Simulation summary

* O/V(1 ML)/Nb/V(110) system subjected to +2% strain: the mean of r2SCAN and BEEF-vdW (remark: a layer is far from its own lattice) O adsorption energy from 1/2 to 1 ML -3.91 eV, energy of swapping the top two layers under oxygen 0.096 eV/atom
* Si-site Ga at the junction of amorphous Ti0.50(Si,Ge)0.50 with Si0.5Ge0.5 (sample no. 13, layer 1, site no. 1, local environment: 2 Ge, 2 Si): a tunnelling model on HSE06 + spin-orbit coupling log10 of the contact resistivity in Ω cm² -8.94
* a Σ13(510) grain boundary in W with B in hole 1: r2SCAN (CP2K, on a learned potential's structure, mesh ang: 44, transmission mesh ang: 260) specific resistance 1.019 fΩ m²
* C for Si in plane 2 (site 1, with 2 Ge and 2 Si as neighbours) at a contact of amorphous Ti0.50(Si,Ge)0.50 on Si0.5Ge0.5, sample 17: r2SCAN (VASP, relaxed, k points: 4) segregation energy from the bulk -0.29 eV, shift of the electron barrier 0.104 eV, volume added by the dopant -20.4 Å³
* O/Nb(1 ML)/Mo(110): r2SCAN (VASP, four layers) O adsorption energy from 1/2 to 1 ML -3.64 eV
* oxygen on a monolayer of Ru on Os on Pd(111) at +4% strain: r2SCAN (VASP, free layers: 3, k points: 12, layers: 6) O adsorption energy at 1/4 ML -3.44 eV, O adsorption energy from 1/4 to 1/2 ML -2.55 eV, O adsorption energy from 1/2 to 1 ML -2.12 eV
* Al for Si in plane 3 (site 1, with 2 Ge and 2 Si as neighbours) at a contact of amorphous Ti0.62(Si,Ge)0.38 on Si0.5Ge0.5, sample 1: r2SCAN volume added by the dopant 2.80 Å³, energy left once the dopant is taken out 0.00047 eV, volume change left once the dopant is taken out, in size 0.066 Å³
* (11-21) grain boundary in ruthenium with sulfur atoms filling interstices 1 and 2 and replacing the host atoms at the open and crowded sites: r2SCAN (our DFT code, on a learned potential's structure, coarse mesh) segregation energy per defect -1.92 eV
* elementary silicon diffusion step across the O–Sn–O unit, with Si(IV) replaced by Sn, at the SiO2-on-Si(110) boundary (structural model B, around site 9, 130° and 122° Si–O–Si bridges): r2SCAN (VASP, relaxed, arrangements: 3) energy change in the hop -2.32 eV
* single oxygen jump along O–Si⁴⁺–O at site 60 (127° and 130° Si–O–Si bridges) of amorphous SiO2 sample D: PET-MAD (a learned potential, repeats: 2x2x1) migration barrier 2.10 eV
* oxygen on V(110), after 100 L of O2 at 350 K: kinetic Monte Carlo on PET-MAD (a learned potential) oxygen coverage 0.96 ML
* O-doped Ir Σ3(111) grain boundary (interstitial site 2): r2SCAN segregation energy per defect -1.66 eV, boundary energy -3.96 J/m², excess volume 1.25 Å, specific resistance 0.705 fΩ m²
* a (21-30) grain boundary in Ru with O for its roomy atom: r2SCAN excess volume 0.851 Å, specific resistance 0.697 fΩ m²
* oxygen on a monolayer of Ir on Pd(111) at +0.5% strain: HSE06 (our DFT code, free layers: 3, k points: 12, layers: 7, spin orbit: False) O adsorption energy at 1/4 ML -2.57 eV, change in work function at 1/4 ML 0.30 eV
* B for Si in plane 2 (site 1, with 1 Ge and 3 Si as neighbours) at a contact of amorphous Ti0.50(Si,Ge)0.50 on Si0.5Ge0.5, sample 13: r2SCAN (our DFT code, on VASP's structure) segregation energy from the bulk -0.19 eV, shift of the electron barrier 0.130 eV
* O/Os(1 ML)/Ir/Os(0001) system subjected to +4% strain: PET-MAD (a learned potential) O adsorption energy at 1/4 ML -4.22 eV, O adsorption energy from 1/4 to 1/2 ML -3.42 eV, O adsorption energy from 1/2 to 1 ML -2.81 eV, upright O vibration at 1/4 ML 479 cm⁻¹
* Σ9(114) grain boundary in Mo with O in hole 1 and C in hole 3 and S for its tight atom: r2SCAN (CP2K, on a learned potential's structure, mesh ang: 28, transmission mesh ang: 130) specific resistance 1.594 fΩ m²
* Ga for Si in the film (site 1, with 2 Ti and 2 Si as neighbours) at a contact of amorphous Ti0.50Si0.50 on Si, wide sample 9: HSE06 + spin-orbit coupling segregation energy from the bulk -1.36 eV, shift of the electron barrier 0.042 eV
* indium dopant replacing silicon at site 1 of atomic plane 2 (coordinated by 4 Si) at the interface between silicon and amorphous Ti0.33Si0.67, sample 2: r2SCAN (VASP, relaxed) segregation energy from the bulk -0.52 eV, shift of the electron barrier 0.089 eV, volume added by the dopant 9.03 Å³
* O2 on a Rh monolayer on Ru(0001) with 1/4 ML of preadsorbed O: BEEF-vdW (VASP, free layers: 2, k points: 12, layers: 4) O2 dissociation barrier 0.00 eV, O2 dissociative adsorption energy -1.94 eV, work function before O2 arrives 5.85 eV
* Σ19(116) grain boundary in W with substitutional S at the loose site: r2SCAN (our DFT code, on a learned potential's structure, mesh ang: 32) segregation energy per defect -2.87 eV
* O2 on the niobium (110) surface at an oxygen coverage of 3/8 monolayer (oxygen placed away from the pair): HSE06 (VASP) O2 dissociation barrier 0.03 eV, O2 dissociative adsorption energy -9.71 eV, work function before O2 arrives 4.52 eV
* O2 on a monolayer of Pt on Ir(111), bare: r2SCAN (VASP, free layers: 2, k points: 12, layers: 4) O2 dissociation barrier 0.60 eV, O2 dissociative adsorption energy -1.24 eV, work function before O2 arrives 5.57 eV
* CF2 leaving F2(H3SiO)Si-CF3: CCSD(T) at the basis limit reaction energy 0.442 eV